Q: What does phonons alone in PBEsol, with the spins held in order, at 300 K give for L12 Ni3Pt [Pm-3m]?
A: The resistivity due to electron-phonon scattering at room temperature is 3.70 micro-ohm cm and the electronic mean free path ℓ (300 K, phonon scattering only) is 34.2 nm.